formula & case & functional & remark & activation energy from the adsorbed state [eV] \\
\hline
α-cristobalite SiO2(101) surface with a single-silanol density of 4.9 nm⁻² & reaction O-SnMe(NMe2)2* + O3 → O-Sn(NMe2)2(OOOMe)* (oxidant's insertion; following O-H* + SnMe(NMe2)3 → O-SnMe(NMe2)2* + HNMe2; the grafted Sn is bonded to one O of the surface), 1.63 nm² simulation cell & RPBE//r²SCAN+rVV10 & not checked against measurements; a spin crossing wasn't calculated; a structure isn't fully relaxed; its electronic state is in doubt; one determinant describes ozone poorly; the surface has already gained unpaired spins & 1.00 \\